First-principles data

SrCa2LaAu4 (R-3m), (0001) surface, ending in half a plane of Sr over Au; r2SCAN; surface energy γ: 0.8 J/m^2
BiAlS3 (P21/c), (10-2) surface, ending in S over Bi, from the bulk band edges; r2SCAN+rVV10; E_vac − E_VBM: 5.8 eV
In2 Se4 Sr1 (Fddd), indium-on-selenium antisite (InSe), Wyckoff position 32h (0.02, 0.25, 0.59); r2SCAN+rVV10 with HSE06 band edges (remark: further charges may be stable); number of unpaired electrons in the +3 charge state: 0.00; number of unpaired electrons in the +1 charge state: 0.00; number of unpaired electrons in the 0 charge state: 1; number of unpaired electrons in the -1 charge state: 0.00
As1 Sr1 (P-62m), missing arsenic atom (VAs), 4h site at (1/3, 2/3, 0.21), under growth conditions most favorable to the defect; r2SCAN+rVV10 with HSE06 band edges (remark: further charges may be stable); formation energy at the VBM for charge state +1: 0.39 eV
monoclinic hafnium dioxide, interstitial molybdenum (Mo_i); r2SCAN with HSE06 band edges (remark: further charges may be stable); number of unpaired electrons in the +6 charge state: 0.00; number of unpaired electrons in the +5 charge state: 1; number of unpaired electrons in the +3 charge state: 1; number of unpaired electrons in the +2 charge state: 2; number of unpaired electrons in the +1 charge state: 1; number of unpaired electrons in the 0 charge state: 0.00
Ba4 F17 La3 (P1), missing barium atom (VBa), site 1a: 0.04 0.63 0.79; HSE06 (remark: further charges may be stable); (-/2-) level relative to the valence band maximum: 1.34 eV; (-/2-) level's depth below the conduction band minimum: 6.93 eV
SrNbxTi1−xO3 (x = 0.25) (Pm-3m), statistically disordered mixed crystal; r2SCAN; formation energy per atom: -3.4 eV per atom
Bi1 Lu1 O4 (010) surface (C2/c), terminated by 2 O, with Lu beneath, from the bulk band edges; r2SCAN; electron affinity: 6.8 eV
scandium orthoaluminate perovskite, scandium-on-aluminum antisite (ScAl); r2SCAN with HSE06 band edges; number of unpaired electrons in the 0 charge state: 0.00; number of unpaired electrons in the -1 charge state: 1; number of unpaired electrons in the -2 charge state: 2
GdHCl2 (P63/mmc); r2SCAN+rVV10; exfoliation energy: 12.9 meV Å⁻²; layer exfoliation energy (ΔE_exf): 40 meV atom⁻¹; ionization potential (IP) of the isolated layer: 7.69 eV; single-layer electron affinity: 3.75 eV
Ga2S3 (R-3m), (0001) surface, ending in S over Ga, from the bulk band edges; r2SCAN+rVV10; E_vac − E_VBM: 6.7 eV
Cu0.746Ag0.254 (Fm-3m), random alloy; r2SCAN; mixing energy: 91.6 meV atom⁻¹; Ω (regular solution model): 0.484 eV per shared site; crystallographic density Dx: 9.56 g/cm³; deviation from Vegard's law, (V − V_Vegard)/V_Vegard: 1.7 %
Cl1 K3 O1 (100) surface (Pnma), terminated by 2 K, with Cl beneath, from the bulk band edges; r2SCAN+rVV10 (remark: The ionisation energy lies outside the usual range, so it may be wrong); E_vac − E_VBM: 1.5 eV
zinc-blende Si0.5Ge0.5 (F-43m), complex formed by an antimony-for-silicon substitution and a missing silicon atom (SbSi–VSi), chemically ordered alloy; HSE06 (remark: Sb_Si–v_Si(+1) can rearrange into a lower defect; Sb_Si–v_Si can rearrange into a lower defect); total magnetisation (charge state +1): 0 Bohr magnetons
chalcopyrite AgGaSe2 (I-42d), Tm on Ag's site; HSE06 (remark: further charges may be stable; 4f levels left out); (2+/+) level relative to the valence band maximum: 1.34 eV; (2+/+) level's depth below the conduction band minimum: 0.06 eV; (+/0) level relative to the valence band maximum: 1.39 eV; (+/0) level's depth below the conduction band minimum: 0.01 eV
Ag2CuAsO4 (P1), (112) surface, ending in half a plane of O over O, O and O, from the bulk band edges; HSE06; E_vac − E_VBM: 6.2 eV